Computed values

At the HSE06 level, the (100) face of PtGaSi [#129] (10.3 Å thick layer) (remark: doubtful: it includes the strain energy of another functional's geometry) shows a surface energy of 1.23 J/m2. According to PBEsol, the (11-20) face of PtPd2Au [#12] (8.3 Å thick layer) has a density of states within about 0.2 eV of the Fermi level of 1.673 states/eV per atom. According to HSE06, a neutral vacancy on the silver sublattice (V_{Ag}) in Ti3AgAl4 [#10] (32-atom supercell, referenced to the pure elements) (remark: doubtful: it includes the strain energy of another functional's geometry) has a formation energy of 0.78 eV. According to r2SCAN, a neutral vacancy on the aluminum sublattice (V_{Al}) in Hf5AlSn2 [#15] (simulation box of 32 atoms) has a density of states within about 0.4 eV of the Fermi level of 0.868 states/eV per atom. According to HSE06+D3(BJ), NiN2S2 [#12] has a formation energy of -0.22 eV/atom. According to HISS, substitutional gallium on the boron site (Ga_{B}) in Mn2Co21B6 [#225] (site fraction 1/6) has a density of states within about 0.4 eV of the Fermi level of 0.152 states/eV per atom, a spin polarisation near the Fermi level of 14.31 %, a net spin moment of the cell of 45 μB and a largest spin moment on one atom of 4.090 μB. At the r2SCAN level, Nb6Al7 [#166] shows a density of states within about 0.4 eV of the Fermi level of 0.569 states/eV per atom. According to HISS, ordered MgS0.5Te0.5 [#122] has a calculated band gap of 3.77 eV.